Simulation summary

Compound & Symmetry & Theory & Result \\
\hline
tetragonal Ni$_6$Ga$_2$N & No. 123 & DFT-r2SCAN & mean net atomic charge of Ni from Bader analysis 0.08 e; mean net atomic charge of Ga from Bader analysis 0.38 e; mean net atomic charge of N from Bader analysis -1.22 e \\
orthorhombic TaMnCoIr & No. 47 & DFT-r2SCAN & mean net atomic charge of Ta from Bader analysis 1.29 e; mean net atomic charge of Mn from Bader analysis 0.73 e; mean net atomic charge of Co from Bader analysis -0.41 e; mean net atomic charge of Ir from Bader analysis -1.62 e \\
Ag5AsS5 & C2/m & DFT-r2SCAN & mean net atomic charge of Ag from Bader analysis 0.48 e; mean net atomic charge of As from Bader analysis 0.89 e; mean net atomic charge of S from Bader analysis -0.65 e \\
SrAg2PbCl6 & R-3 & r2SCAN+rVV10 & mean net atomic charge of Ag from Bader analysis 0.60 e; mean net atomic charge of Sr from Bader analysis 1.63 e; mean net atomic charge of Pb from Bader analysis 1.35 e; mean net atomic charge of Cl from Bader analysis -0.70 e \\
tetragonal CaPtGeSi$_2$ & No. 107 & DFT-r2SCAN & mean net atomic charge of Ca from Bader analysis 1.43 e; mean net atomic charge of Pt from Bader analysis -1.97 e; mean net atomic charge of Ge from Bader analysis -0.45 e; mean net atomic charge of Si from Bader analysis 0.50 e \\
MgCdPdF6 & P-31c & DFT-r2SCAN & mean net atomic charge of Mg from Bader analysis 1.79 e; mean net atomic charge of Cd from Bader analysis 1.55 e; mean net atomic charge of Pd from Bader analysis 1.31 e; mean net atomic charge of F from Bader analysis -0.77 e \\
trigonal YHf$_2$N$_3$ & No. 164 & DFT-r2SCAN & mean net atomic charge of Y from Bader analysis 1.75 e; mean net atomic charge of Hf from Bader analysis 2.12 e; mean net atomic charge of N from Bader analysis -2.00 e \\
Ni5PtZn6 & Cmmm & DFT-r2SCAN & mean net atomic charge of Ni from Bader analysis -0.19 e; mean net atomic charge of Pt from Bader analysis -0.94 e; mean net atomic charge of Zn from Bader analysis 0.31 e \\
tetragonal Y$_2$NiPt$_3$Al$_4$ & No. 115 & DFT-r2SCAN & mean net atomic charge of Y from Bader analysis 1.81 e; mean net atomic charge of Ni from Bader analysis -1.07 e; mean net atomic charge of Pt from Bader analysis -3.24 e; mean net atomic charge of Al from Bader analysis 1.79 e \\
hexagonal Y$_3$Mg$_3$PtCuGa & No. 174 & DFT-r2SCAN & mean net atomic charge of Y from Bader analysis 1.57 e; mean net atomic charge of Mg from Bader analysis 1.32 e; mean net atomic charge of Pt from Bader analysis -3.11 e; mean net atomic charge of Cu from Bader analysis -3.09 e; mean net atomic charge of Ga from Bader analysis -2.47 e \\
orthorhombic SmTe$_3$ & No. 63 & r2SCAN+rVV10 & mean net atomic charge of Sm from Bader analysis 1.70 e; mean net atomic charge of Te from Bader analysis -0.57 e \\
La5Ge6 & Cmmm & DFT-r2SCAN & mean net atomic charge of La from Bader analysis 1.30 e; mean net atomic charge of Ge from Bader analysis -1.08 e \\
monoclinic La$_8$Ru$_3$Rh$_2$ & No. 12 & DFT-r2SCAN & mean net atomic charge of La from Bader analysis 1.08 e; mean net atomic charge of Ru from Bader analysis -1.71 e; mean net atomic charge of Rh from Bader analysis -1.73 e \\
orthorhombic Mn$_2$Fe$_3$Ga$_3$ & No. 47 & DFT-r2SCAN & mean net atomic charge of Mn from Bader analysis 0.33 e; mean net atomic charge of Fe from Bader analysis -0.02 e; mean net atomic charge of Ga from Bader analysis -0.20 e \\
monoclinic BaSn$_3$Sb$_2$ & No. 12 & r2SCAN+rVV10 & mean net atomic charge of Ba from Bader analysis 1.28 e; mean net atomic charge of Sn from Bader analysis 0.11 e; mean net atomic charge of Sb from Bader analysis -0.80 e \\
orthorhombic Ba$_2$Rh$_3$Ir$_2$B$_4$ & No. 69 & DFT-r2SCAN & mean net atomic charge of Ba from Bader analysis 1.25 e; mean net atomic charge of Rh from Bader analysis -0.32 e; mean net atomic charge of Ir from Bader analysis -0.64 e; mean net atomic charge of B from Bader analysis -0.06 e \\
orthorhombic IF$_7$ & No. 41 & r2SCAN+rVV10 & mean net atomic charge of I from Bader analysis 4.09 e; mean net atomic charge of F from Bader analysis -0.58 e \\
tetragonal Sr$_2$MgAu$_4$Sn$_3$ & No. 115 & DFT-r2SCAN & mean net atomic charge of Sr from Bader analysis 1.44 e; mean net atomic charge of Mg from Bader analysis 1.52 e; mean net atomic charge of Au from Bader analysis -1.26 e; mean net atomic charge of Sn from Bader analysis 0.22 e \\
orthorhombic LaYIn$_3$ & No. 63 & DFT-r2SCAN & mean net atomic charge of La from Bader analysis 1.27 e; mean net atomic charge of Y from Bader analysis 1.43 e; mean net atomic charge of In from Bader analysis -0.90 e \\
hexagonal CaYMg$_{14}$ & No. 187 & DFT-r2SCAN & mean net atomic charge of Ca from Bader analysis 1.15 e \\
rhombohedral KBi$_2$SbO$_6$ & No. 146 & DFT-r2SCAN & mean net atomic charge of K from Bader analysis 0.84 e; mean net atomic charge of Bi from Bader analysis 1.95 e; mean net atomic charge of Sb from Bader analysis 2.97 e; mean net atomic charge of O from Bader analysis -1.28 e \\
Pd3PtAg4 & Immm & DFT-r2SCAN & mean net atomic charge of Pd from Bader analysis -0.09 e; mean net atomic charge of Pt from Bader analysis -0.32 e; mean net atomic charge of Ag from Bader analysis 0.15 e \\
C14H8Mn2N2O10 & P21/c & r2SCAN+rVV10 & mean net atomic charge of N from Bader analysis -1.35 e; mean net atomic charge of H from Bader analysis 0.37 e; mean net atomic charge of Mn from Bader analysis 1.59 e; mean net atomic charge of C from Bader analysis 0.67 e; mean net atomic charge of O from Bader analysis -1.28 e \\
WO2(SeO3) & Cc & DFT-r2SCAN & mean net atomic charge of W from Bader analysis 3.12 e; mean net atomic charge of Se from Bader analysis 2.20 e; mean net atomic charge of O from Bader analysis -1.06 e \\